1. H interstitial in amorphous In-Ga-Zn-O (In:Ga:Zn = 2:1:3), 162-atom cell, configuration 5: r²SCAN (remark: a learned potential made the glass; the activation energy is too high, to judge by measurements) percolation threshold energy for long-range hopping above the most stable site, charge state +1 1.49 eV
2. aqueous oxidation of the Si-H bond of Si(AsH2)(SiH3)(OH)-H (a cluster model of silicon with arsenic) by peracetic acid, 3 additional explicit water molecules, 1 M etchant, single-step oxidation: LC-ωPBE-D3(BJ)/SMD//B3LYP-D4 (remark: this method missed its lab check) ΔG(separated reactants → reactant complex) at 25 °C 16.6 kJ/mol, Gibbs energy of the transition state relative to the separated reactants (Si-O forms, H-O forms, Si-H breaks, O-O breaks and H transfer, 25 °C) 131.5 kJ/mol, free energy of the product complex with respect to the isolated reactants at 25 °C -432.5 kJ/mol
3. amorphous In-Zn oxide (In:Zn = 1:1), Zn atom (neighbours O at 1.90, 1.93, 1.94 and 2.05 Å; nearest metal Zn at 2.81 Å; 3.14 Å from the defect) at interstitial H (charge +1; as a hydroxyl; nearest metals Zn at 2.3 Å, Zn at 2.5 Å, In at 2.7 Å, Zn at 2.7 Å and In at 2.9 Å): LAK ΔSCF on r²SCAN geometries (remark: not checked against measurements; a learned potential made the glass; includes a lasting rearrangement of the glass; without the cell's charged background, about 0.2 eV higher per unit of positive charge) ΔEB(Zn 2p) with respect to the pristine-film Zn average 0.16 eV
4. the gas-phase dissociative electron attachment e⁻ + AlCl3(NHMe2) → AlCl3⁻ + HNMe2: ωB97M-V//ωB97X-D3(BJ) (remark: not checked against measurements) thermodynamic threshold (T = 0 K) 0.62 eV
5. the reaction CH3C(C)C(C)(CH3)O* → CH3C(C)C(CH3)O* + C* on Ru(0001): rev-vdW-DF2 (remark: not checked against measurements) reaction energy at infinite separation of the adsorbed species -0.55 eV
6. BH_ads on iridium (211): optB88-vdW//rev-vdW-DF2 (remark: the same calculation in rev-vdW-DF2 missed its lab check) formation energy referenced to gas-phase BH₃ and H₂ -2.33 eV
7. H₂F₃⁻ attack on a SiF₃-OSiH₃ cluster representing SiO₂ with Si–O bond rupture in aqueous medium, associative pathway, 3 additional explicit waters, etchant concentration 1 mol/L: B3LYP-D4/C-PCM (remark: this method missed its lab check) ΔG(lower → upper point) at T = 25 °C using the barrier-determining pair from ωB97M-V 26.8 kJ/mol
8. gas-phase reaction GeMe4 → GeMe3 + Me: PBE0-D3(BJ) bond dissociation enthalpy (BDE) at 298 K 328.8 kJ/mol, ΔS(298 K, 1 bar) for the reaction 173 J/(mol K)
9. 4H-SiC, (V_Si + Hᵢ) complex, 4H polytype, charge -3, Cs symmetry, local vibrational mode: the 2nd highest of 3 found about its light atoms, a bend or wag of H across its bond to C: RPBE at r²SCAN's lattice (remark: further local modes may be missing) ω_harm 1001 cm-1
10. NbSi2 in P6222, Si vacancy: PBEsol + dilute-defect thermodynamics (remark: the same calculation in r2SCAN missed its lab check on diffusion in compounds) Arrhenius formation energy at 300 °C at exact stoichiometry 2.50 eV, E_f^eff (300 °C, 0.2 at.% excess Nb) 1.38 eV, E_f^eff (300 °C, 0.2 at.% excess Si) 3.58 eV
11. β-Ga₂O₃ (space group C2/m) doped with 6.3×10²⁰ cm⁻³ F substituting for 1.11% of the O, periodically repeated neutral dopants, site with 3 Ga neighbors (1 tetrahedrally coordinated), r2SCAN lattice constants of the pristine host, site symmetry m, no SOC: LAK on r²SCAN geometries (remark: not checked against measurements; another form is close in energy, and other methods may prefer it) EF − EC 0.816 eV
12. Si(100) 2×1 with both atoms of every dimer bearing one Cl, etch step (*Si)2(*SiCl)Si• + C2F6(g) → (*Si)2(*SiCl)SiF + CF3(CF2)(g) (the dangling bond taking F from C2F6), in-plane supercell area: 1.18 nm2: transition-state theory on rev-vdW-DF2//r²SCAN+rVV10 (remark: r2SCAN+rVV10 missed its lab check on barriers; semilocal DFT tends to lower or remove radicals' barriers) log10 of the reaction rate per free site (s⁻¹) from the gas at 1 Torr and 25 °C -8.5, log10 of the reaction rate per free site (s⁻¹) from the gas at 1 Torr and 250 °C -3.8, log10 of the reaction rate per free site (s⁻¹) from the gas at 1 Torr and 600 °C -1.1, log10 of the rate constant (s⁻¹) from the adsorbed state at 25 °C -0.1, log10 of the rate constant (s⁻¹) from the adsorbed state at 250 °C 5.5